Computed values

r2SCAN meta-GGA run on Tl₄SnSe₈ in No. 160 finished: mean atomic volume = 29 Å³/atom